Calculated properties

With HSE06, we obtain for Mn2Co3PtNi2 (No. 25) (remark: doubtful: it relaxed to a cell whose proportions differ from the given one's by over 8%) a heat of formation of -0.34 eV atom⁻¹.
With PBEsol, we obtain for Hf2MoSiC4 (No. 156) a heat of formation of 0.06 eV atom⁻¹.
With MS-B86bl, we obtain for Ti4CrMoNi2 (No. 123) (remark: doubtful: the cells may be in different spin or electronic states, so their differences needn't come from the stated change) a heat of formation of -0.22 eV atom⁻¹.
With PET-MAD-S 1.6 (machine-learned potential), we obtain for NaKMg2BiSb (No. 39) a heat of formation of -0.64 eV atom⁻¹.
With vdW-DF3-opt2, we obtain for LaRhP (No. 109) a heat of formation of -1.28 eV atom⁻¹.
With LDA, we obtain for C2Cl4N3As (No. 63) a heat of formation of -0.17 eV atom⁻¹.
With HSE06, we obtain for ordered Cs0.5Na0.5CdP (No. 99) a heat of formation of -0.34 eV atom⁻¹.
Calculations on Zr4ZnCdS (No. 2) with SOGGA (remark: doubtful: it includes the strain energy of another functional's geometry) yield a heat of formation of -0.58 eV atom⁻¹.
With r²SCAN+rVV10, we obtain for Pb2SnTiO6 (Fm-3m) a heat of formation of -2.19 eV atom⁻¹.
Calculations on BaBiO3 (No. 2) with PBEsol yield a heat of formation of -1.94 eV atom⁻¹.
Calculations on ordered InSe1.25S0.75 (No. 8) (Cm ordered phase, 52% dissimilar pairs) with r²SCAN+D3(BJ) yield a heat of formation of -0.56 eV atom⁻¹.
Calculations on CaCoGe (No. 129) with mBEEF (remark: doubtful: it relaxed to a cell whose proportions differ from the given one's by over 8%) yield a heat of formation of -0.44 eV atom⁻¹.